[r2SCAN] KHf2N3 (I4/mmm), (101) surface: ionization energy = 3.19 eV